We ran PBEsol (partly with r²SCAN force constants) + T-matrix on a F substitutional (FC) in cubic diamond (carbon) (-1 charge state with 2 unpaired e⁻) (remark: not checked against measurements; leaves out scattering by the defect's spin or reorientation; from a small supercell, whose images affect the defect strongly) and found that its ν_res, lowest resonant scattering frequency of phonons, sharp or broad, from phase shifts is 7.6 THz.
We ran PBEsol (partly with r²SCAN force constants) + T-matrix on a Sc atom occupying a Zn lattice site (ScZn) in IGZO (ZnInGaO4) in R3m (ordered structure, +1 charge state) (remark: not checked against measurements; the defect's scattering is probably a little low; a charged defect's resonance can depend on the cell's size; the real, disordered material conducts heat much less well) and found that its ν_res, lowest resonant scattering frequency of phonons, sharp or broad, from phase shifts is 2.9 THz.